LAK gives Be₂HgZn₂Se₅ [R3m, rhombohedral] a computed electronic band gap of 1.33 eV.